Task: estimate the r²SCAN result for Cu1 S6 Ta3 in Cmc2₁.
Answer: mass density 6.97 g/cm3, energy relative to competing phases 46 meV atom⁻¹, E_coh 5.63 eV/atom and electronic density of states at the Fermi level N(EF) 0.51 per eV per atom

Task: estimate the r2SCAN+rVV10 result for Au3 Pb7 Pt7 Sc3 Sn3 Th3 Zr4 in P3m1.
Answer: mass density 12.19 g/cm3, energy relative to competing phases 174 meV atom⁻¹, E_coh 5.49 eV/atom and electronic density of states at the Fermi level N(EF) 0.19 per eV per atom